triclinic MoGaO3 (P-1)
functional: DFT-r2SCAN
largest atomic moment: 1.14 μB
magnetisation: 0.00 T
lead of parallel spins over the best other order: -152 meV per magnetic atom